According to r2SCAN, Zr at the Cu/rock-salt TaN coincidence interface (Cu(111) ∥ TaN(111), Ta-terminated) (interfacial solute density of one atom per 0.72 nm², 13:9 surface cells in coincidence at 13.9°, TaN side strained by -2.3% and -2.3%) (remark: not checked against measurements; an idealized interface, with no sites tried inside the TaN; the partner has distorted) has an energy change on moving the solute from a substitutional site in bulk Cu to the most stable segregation site of -0.38 eV.
According to PBEsol with a finer k-mesh on r2SCAN+rVV10 geometries, a polar Pca2_1 Hf$_{0.5}$Zr$_{0.5}$O$_2$(111) slab between the (0001) faces of two rhenium electrodes shorted together (6-cation-layer ordered-alloy film, hcp Re coherently strained to it, single domain, atomically abrupt interfaces, cubic fluorite as the polarization reference) (remark: the same calculation in r2SCAN+rVV10 missed its lab check; includes any change in the interface's bonding) has a ferroelectric modulation of the electron barrier height (polarisation away from minus towards the electrode) of -0.13 eV.
At the r2SCAN+rVV10 level, SnS2 (P-3m1) (1T polytype, in shear on (0001) along [2-1-10], other stresses relaxed) (remark: the indices depend on the axes' setting, which may be turned 180° about c from the usual one) shows a true shear stress at a shear strain of 8.8% of 0.43 GPa and a true shear stress at a shear strain of 10.5% of 0.38 GPa.
At the HSE06 level, Ta on the Al site in corundum (Al$_2$O$_3$) (charge 0, spin 1, about C3 symmetry, nucleus: Al with 6 O at 1.81 to 1.99 Å, 3.25 Å from the atom with the most spin, mean of 3 alike) (remark: the isotropic part lacks core polarization) shows a smallest-magnitude principal value of the ²⁷Al hyperfine tensor of 8.15 MHz, an intermediate-magnitude principal value of the ²⁷Al hyperfine tensor of 8.70 MHz and a principal ²⁷Al hyperfine coupling of largest magnitude of 10.4 MHz.